Calculated properties

monoclinic ordered Mg0.5Cd0.25Zn0.25S [No. 8], under 6 GPa by r2SCAN meta-GGA → electron effective mass 0.23 m_e